## B2 AlOs(110) surface, d$_{slab}$ = 6.4 Å
LDA results
work function φ: 5.14 eV